DFT results

| Compound | Symmetry | System | Theory | Remark | Result | experimental value |
|---|---|---|---|---|---|---|
| ludwigite-type Ni2AlO5B | - | - | r2SCAN+U | - | calculated least direct gap 3.57 eV | - |
| CrGa11Se30 | P1 | - | r2SCAN+rVV10 | the magnetic order is undecided | net moment 0.1 μB/atom | - |
| Ga4Nb5 | P63/mcm | - | LDA | - | shear modulus 99 GPa; Young's modulus 252 GPa | - |
| Ni7Tc3 | C2/m | - | r²SCAN | - | shear modulus 100 GPa; Young's modulus 261 GPa | - |
| Ti2ZrN3 | Immm | - | r²SCAN | - | density 6.08 g/cm³; energy above competing phases 62 meV/atom; cohesive energy 6.78 eV/atom; states at Fermi level 0.40 per eV per atom | - |
| Sn3PtLa3 | C2/m | - | r²SCAN | - | shear modulus 34 GPa; Young's modulus 87 GPa | - |
| SnCo10B3 | Fm-3m | - | r²SCAN | - | energy of formation 0.0 eV/atom | - |
| Cu32PbBa15O32(100) slab | I-4m2 | - | r²SCAN | may be polar | surface energy 0.8 J/m2 | - |
| ordered Mg0.25Hg0.5Cd0.25Se | I-42m | - | HSE06 | - | complexity factor of the holes in HSE06 1.1; hole mass in HSE06, in the lightest direction 0.75 mₑ; hole mass in HSE06, in the heaviest direction 0.86 mₑ; least vertical distance from the holes' band to the next, near its edge, in HSE06 0.03 eV; assured complexity factor of the holes in HSE06 1.1; assured density-of-states mass of the holes in HSE06 0.81 mₑ | - |
| SnZrF6 | P2/c | - | r²SCAN | - | shear modulus 22 GPa; Young's modulus 56 GPa | - |
| InSiSe3 | R-3 | - | r2SCAN+rVV10 | - | volume 25 Å³/atom | - |
| tetragonal MoBaO4 | - | - | HSE06 | - | calculated least direct gap 5.73 eV; density 4.88 g/cm³; energy above competing phases -145 meV/atom | optical gap 4.47 eV (scheelite, powder, ball-milled 30 min at 850 rpm, crystallite size 27 nm, UV-Vis absorption), density 4.975 g/cm³ (scheelite) |
| ZnHf4N2 | P63/mmc | - | r²SCAN | - | net moment 0.0 μB/atom | - |
| Ba8AlRh7F40 | P-1 | - | HSE06 | - | calculated band gap with spin-orbit coupling 2.68 eV | - |
| BiLaSr | I4/mmm | - | r2SCAN+rVV10 | the magnetic order is undecided | largest atomic moment 0.37 μB; magnetisation 0.07 T; size of the spin polarisation at Fermi level 26 %; lead of parallel spins over the best other order -0.2 meV per magnetic atom | - |
| PrNaTe2 | Fd-3m | - | r2SCAN+rVV10 | - | energy of formation -1.6 eV/atom | - |
| Pt8Ba8Te8SeO47 | P1 | - | r2SCANh | - | net moment 0.0 μB/atom | - |
| HfBa2O4 | I4/mmm | treated as non-magnetic | r2SCAN+rVV10 | - | density 7.42 g/cm³; cohesive energy 6.71 eV/atom | - |
| Hg2Ta3N | P4132 | - | r²SCAN | - | energy of formation -0.2 eV/atom | - |
| Cu2GeTeSe2 | Imm2 | (101) surface | r2SCAN+rVV10 | - | surface energy 0.5 J/m2 | - |
| Ti3P-type La3Ge | P42/n | - | r²SCAN | - | energy of formation -0.6 eV/atom | - |
| Cu3Zr4(001) slab | I4/mmm | slab: large | r²SCAN | - | adsorption energy of H by r2SCAN -0.90 eV | - |
| InKO | C2/m | - | HSE06 | - | calculated band gap 0.9 eV | - |
| NiBaF6 | R-3m | start: r²SCAN | GW (G0W0 from r2SCAN) | - | calculated band gap 5.1 eV | - |